Simulation summary

compound & case & functional & remark & result \\
\hline
an O vacancy in amorphous InGaZnO4 of low density (5.53 g/cm³) & 168-atom sample no. 5 & DD-PBE0 + transition-state theory with r2SCAN prefactors & a learned potential made the glass; not checked against measurements; corrected for the glass's own relaxation & Ea of defect diffusion in charge state +2, 100–400 °C 1.50 eV; lg(D0 / cm² s⁻¹), charge state +2, Arrhenius fit over 100–400 °C -1.4 \\
amorphous SiO2 with 4.1 OH per nm² & surface O atom (bonded to Si, and to Hf of the adsorbate; accepting an H bond from O; 0.4 Å below the adsorbate-free surface's top heavy atom) beside reacted Hf(NEtMe)4 (turned into C12H33HfN4 (with H from the slab, on O)), coverage 0.69 per nm² & HSE06 ΔSCF on r2SCAN+rVV10 geometries & its lab check passed, but had no case like this; one small patch, and a learned potential made the glass; the surface is metastable, as it has a lower form; other products may be lower & O 1s core-level binding energy (CLBE, from the surface's pre-adsorption vacuum level, aligned to one measured peak) 536.31 eV; O 1s binding energy shift relative to the substrate peak -1.86 eV \\